Pd4Au5 (space group Immm) was studied in r2SCAN+SOC (remark: doubtful: it includes the strain energy of another functional's geometry), where its ΔH_f equals -0.10 eV per atom.
The (010) facet of Au3GaSn (space group P2_1/m) (thickness t = 6.3 Å) was studied in r2SCAN+SOC (remark: doubtful), where its density of states within about 0.2 eV of the Fermi energy equals 0.361 states/eV per atom.
Al substituting for Sn in Sn2Si3C2Ge3 (space group C2) (1 in 6) was studied in LDA, where its energy of substitution equals -0.41 eV.
SrMg5TeSe5 (space group P1) was studied in HSE, where its theoretical E_gap equals 2.57 eV.
The (100) facet of BaMnFeAs2 (space group I-4m2) (thickness t = 7.9 Å) was studied in HSE03 (remark: doubtful), where its spin polarization near the Fermi level equals -5.05 %.
Within r²SCAN, the (11-20) surface of Hf2ZrTiN4 (space group R-3m) (4.7 Å film) is found to have a mean distance to the closest neighbouring atom of 2.157 angstrom, a slab thickness between the outermost nuclei of 3.078 angstrom and a closest atom–atom distance of 2.074 angstrom.
Within r²SCAN, a neutral Li vacancy in LiF2H (space group P6_3/mmc) (calculated in a cell of 32 atoms) is found to have a mean outward relaxation of the nearest neighbours around the defect of 0.114 angstrom and a maximum change in position of a host atom of 0.121 angstrom.
Ag incorporated on the Au sublattice in L10 AuCu (dopant: Ag, 12.5%) was studied in r²SCAN (remark: doubtful: the k-mesh, or the interpolation on it, may be too coarse), where its lattice parameter along the a axis equals 2.837 angstrom, its lattice constant c equals 3.607 angstrom and its average bond length at the dopant site (12 nearest neighbors) equals 2.742 angstrom.
Within GGA-PBEsol, Y3CoAl3Sn2 (space group P-62m) is found to have a bulk modulus B of 85 GPa.
Within r²SCAN, Fe2Ge8As3P5 (space group P1) is found to have a harmonic average of the effective mass of holes over crystal directions of 2.258 mₑ and a 50th-percentile optical transition energy of 3.517 eV.
A neutral Pd vacancy in YPdGa2 (space group Cmcm) (calculated in a cell of 32 atoms) was studied in r2SCAN+D3(BJ)+SOC, where its density of states within about 0.4 eV of the Fermi energy equals 0.406 states/eV per atom.
In5SbTe9 (space group P31m) was studied in r2SCAN+D3(BJ) (remark: doubtful), where its mixing energy relative to Sb2Te3 and In2Te3 in the P-3m1 structure equals -17.79 meV per atom.
Pd substituting for Ag (site 6 of 6) in Ag2Cu (space group P3m1) (1 in 24) was studied in HSE, where its density of states within about 0.4 eV of the Fermi energy equals 0.226 states/eV per atom.
Cs4Mg2SnSi (space group Amm2) was studied in SCAN (remark: doubtful: it includes the strain energy of another functional's geometry), where its mixing energy relative to Cs2MgSi and Cs2MgSn in the Cmcm structure equals 0.280 meV per atom.
Pb incorporated on the Ge sublattice in Ag2CdGeSe3Te (space group Cm) (1 out of 4) was studied in OFR2, where its theoretical highest occupied to lowest unoccupied eigenvalue gap equals 0.000 eV.
Within HSE, SrSn2Se3 (space group P-3m1) is found to have a theoretical E_gap of 0.76 eV.
Within r²SCAN, a neutral Au vacancy in Ni4AuAl3 (space group P4/mmm) (32-site supercell, all Δμ = 0 relative to the elemental phases) is found to have a defect formation enthalpy ΔH_f of 1.79 eV.
The (100) facet of V5Al3 (space group I4/mmm) (thickness t = 7.3 Å) was studied in r²SCAN, where its surface energy σ equals 2.16 J/m^2.
The (10-10) surface of Zr3Ir2RhAl3 (space group P-62m) (18.3 Å film) was studied in GGA-PBEsol, where its E_vac − E_F equals 4.01 eV.
Within GGA-PBEsol, Ni incorporated on the Cu sublattice in WPt9Cu2 (space group P4/mmm) (1 out of 8) is found to have a density of states within about 0.4 eV of the Fermi energy of 0.962 states/eV per atom and a spin polarization near the Fermi level of -3.80 %.
VNbO4 (space group C2/c) was studied in GGA-PBEsol, where its cell volume per atom equals 9.8 Å³ per atom.
Within r²SCAN, Nb6IrNi (space group Pm-3) is found to have a lattice parameter along the a axis of 5.109 angstrom.
Within r2SCAN+D3(BJ)-ATM, Hf incorporated on the Zr sublattice in Y3ZrO (space group R-3m) (1 out of 7) (remark: doubtful: it includes the strain energy of another functional's geometry) is found to have an energy of substitution of 0.19 eV.
Within GGA-PBEsol, a neutral Ga vacancy (12-fold site) in SrZn3Ga9 (space group P-1) (26-site supercell, all Δμ = 0 relative to the elemental phases) (remark: doubtful: a label or description may not fit the structure that was computed) is found to have a defect formation enthalpy ΔH_f of 0.25 eV.
Hf substituting for Sc in Sc2CrSbO8 (space group Cmmm) (1 in 8) was studied in r2SCAN+rVV10, where its net spin magnetization integrated over the cell equals 5 Bohr magnetons and its maximum site-projected spin moment equals 1.425 Bohr magnetons.
A (110)-oriented film of Cu4Al (approximately 12 Å thick, {210} in cubic notation, with platinum replacing the outermost copper) was studied in GGA-PBEsol, where its E_vac − E_F equals 4.91 eV.
Within GAM, Co2Pt2Cu (space group Imm2) is found to have a magnetic moment of 0.88 μB per atom.
Sn3S4Se2 (space group P3m1) was studied in LDA, where its ΔH_f equals -0.44 eV per atom.
Cr incorporated on the Nb sublattice in ferroelectric LiNbO3 (space group R3c) (1 out of 8) was studied in HSE (remark: doubtful: it includes the strain energy of another functional's geometry), where its energy of substitution equals 5.59 eV.
The (101) facet of IrIn2 (space group I4/mcm) (thickness t = 10.7 Å) was studied in HSE03+SOC, where its E_vac − E_F equals 4.35 eV.
Lu incorporated on the Y sublattice in zircon-type YVO4 (1 out of 6) was studied in PET-OMAD-S (machine-learned potential), where its energy of substitution equals 2.72 eV.
A (100) film of BaAg2GaGe (about 9 Å thick (on the ordered crystal's own axes), with Cu for the outermost Ag) was studied in GGA-PBEsol, where its density of states within about 0.2 eV of the Fermi energy equals 0.467 states/eV per atom.